Computed values

[r2SCAN] a-InGaZnO4 at a low density of 5.24 g/cm³, In atom (bonded to 5 O; 2.67 Å from the defect) at interstitial H (charge -1; as a hydroxyl; nearest metals In at 2.5 Å, In at 2.7 Å, Zn at 2.8 Å, In at 2.8 Å and In at 3.1 Å) (remark: such values missed their lab check, which had only other elements; a learned potential made the glass; metals trap two of the electrons, and in HSE06 such forms are almost never as stable as charge +1; includes a lasting rearrangement of the glass): indium-115 quadrupolar coupling C_Q = -307 MHz, η (EFG) = 0.53